First-principles data

- second transition state in the aqueous cleavage of the B-O bond of B(OH)2-OSi(OH)3 (a cluster model of borosilicate glass) by acid hydrolysis with H3O⁺, 6 further explicit waters, etchant at 1 mol/L, associative path; at this point: 2 H transfers: B3LYP-D4/C-PCM B–O distance to the leaving group 1.534 Å, imaginary frequency (absolute value) 509 cm⁻¹
- cubic molybdenum in Im-3m, No. 229, B-O pair (interstitial B and interstitial O), supercell with 108 lattice sites: r²SCAN B–O interatomic distance (most energetically favourable geometry identified) 2.92 Å